Computed values

Q: What does r2SCAN+rVV10 give for the reaction O-[C3H9Si]* + ZnEt2 → O-ZnEt* + [C3H9Si]Et (ZnEt2 = diethylzinc) at a full inhibitor layer of (dimethylamino)trimethylsilane (bound by SiMe3(NMe2) + H* → SiC3H9* + C2H7N; 2.8 per nm²), less one molecule per cell, on amorphous SiO$_{2}$ with 4.1 OH per 100 Å² of surface (1.45 nm² supercell) (remark: one patch of a glass that a learned potential made; the slab has a lower form)?
A: The Si–C distance between the reacting atoms in the transition state is 2.26 angstrom, the Zn–O distance between the reacting atoms in the transition state is 1.98 angstrom, the Si–O distance between the reacting atoms in the transition state is 1.92 angstrom and the Zn–C distance between the reacting atoms in the transition state is 2.17 angstrom.

Task: estimate the DFT-r2SCAN result for an O atom (bonded to 3 Ga; 3.76 Å from the defect) at interstitial H (charge -1; as a hydroxyl; nearest metals Ga at 2.5 Å, Ga at 2.5 Å, Ga at 2.8 Å, Ga at 3.0 Å and Ga at 3.0 Å) in amorphous Ga$_{2}$O$_{3}$ (remark: such values missed their lab check; a learned potential made the glass; metals trap two of the electrons, and in HSE06 such forms are almost never as stable as charge +1; includes a lasting rearrangement of the glass).
Answer: ¹⁷O C_Q 2.97 MHz and electric-field-gradient (EFG) asymmetry η 0.69